Simulation summary

* gaseous Nb2Br10, from the crystal with space group P-1, 1 formula unit per primitive cell: r2SCAN on an unrelaxed geometry taken from a crystal energy of the S = 1 state relative to the S = 0 state 198 kJ/mol, energy of the S = 2 state relative to the S = 0 state 419 kJ/mol, energy of the S = 3 state relative to the S = 0 state 672 kJ/mol
* gaseous W(C6H6)2, from the crystal with space group Pa-3, 4 formula units per primitive cell, hypothetical packing copied from the Cr analogue: r2SCAN on geometries relaxed in each spin energy of the S = 1 state relative to the S = 0 state 129 kJ/mol